First-principles data

## InGaZnO4 (amorphous), Ga atom (with a share of the trapped electrons; neighbours O at 1.93, 1.94, 2.07 and 2.31 Å; nearest metal Ga at 2.49 Å; 4.91 Å from the defect) at an O vacancy holding one H (charge -1; as H on metal; the missing O was bonded to 2 Ga and 1 Zn; nearest metals Ga at 1.9 Å, Zn at 2.1 Å, Ga at 2.7 Å, Ga at 3.1 Å and Zn at 3.4 Å)
HSE06 ΔSCF on r²SCAN geometries results
remark: not checked against measurements; a learned potential made the glass; it may ionize in a larger cell; metals trap two of the electrons, and in HSE06 such forms are almost never as stable as charge +1; without the cell's charged background, about 0.2 eV higher per unit of positive charge
Ga 2p binding energy relative to the average for gallium in the defect-free film: -0.96 eV